First-principles data

melt-quenched amorphous InGaZnO₄ (quench rate 3 K/ps), O atom (bonded to 1 In, 1 Ga and 2 Zn; 3.37 Å from the defect) at an O vacancy (charge 0; the missing O was bonded to 1 In, 1 Ga and 2 Zn; nearest metals Zn at 1.7 Å, Ga at 1.8 Å, Zn at 2.3 Å, In at 2.4 Å and Zn at 2.9 Å)
functional: r²SCAN
remark: not checked against measurements; a learned potential made the glass; with the core hole its sign may differ
initial-state ΔBE(O 1s) vs. the O mean in the defect-free film: 0.46 eV
initial-state O 1s core-level binding energy shift relative to the same atom in the defect-free structure: -0.01 eV